DFT results

WMo₂ in P-1, triclinic, at 5 gigapascals / r²SCAN / calculated bandgap: 0.00 eV
Fe2Pd9Bi in I4/mmm, at 7.5 GPa / GGA-PBEsol (remark: not the ground state) / calculated bandgap: 0.00 eV
MgPb₅Se₆ in R32, rhombohedral / r²SCAN0 / calculated bandgap: 2.17 eV
C5H10F6N2O4S2 in P21/c / vdW-DF-cx / calculated bandgap: 5.92 eV